{"compound": "ordered Sn0.25Si0.25Ge0.5", "space_group": "P3m1, No. 156", "system": "point defect Sb(Sn) (site 1 of 4), 1 in 12", "method": "HSE06", "theoretical E_LUMO − E_HOMO [eV]": 0.000}
{"compound": "ordered Ga0.75Al0.25BN2", "space_group": "P3m1, No. 156", "system": "point defect Si(B) (site 2 of 4), 25% Si", "method": "TASK", "theoretical E_LUMO − E_HOMO [eV]": 0.000}